| Crystal | Space group | Case | Functional | Density of states within about 0.4 eV of the Fermi energy [states/eV per atom] |
|---|---|---|---|---|
| Sr$_3$Pt$_4$Ga$_7$ | P-1 | point defect $\mathrm{Zn_{Pt}}$ (5-fold site), substitution level 1/8 | GGA-PBEsol | 0.430 |